1. Ir(CH2CHCH2)(CO)3(a) → Ir(CH2CHCH2)(CO)2(a) + CO(a) on oxygen-precovered iridium (211) at 7.7 O nm⁻², 1.82 nm² cell: r2SCAN+rVV10//rev-vdW-DF2 (remark: the same calculation in rev-vdW-DF2 missed its lab check on clean surfaces' barriers; an adsorbed state may be short-lived; it may split as it lands; the top lies below the separated reactants or products) activation barrier relative to the adsorbed reactant -0.16 eV
2. reaction Rh(acac)(cod)* → Rh(CH3C(O)CHC(CH2)O)(cod)* + H* on Rh(211), acac: acetylacetonate, cod: 1,5-cyclooctadiene: optB88-vdW//rev-vdW-DF2 (remark: the same calculation in rev-vdW-DF2 missed its lab check) activation barrier relative to the adsorbed reactant 0.50 eV, transition-state energy relative to the gas-phase reactant -2.96 eV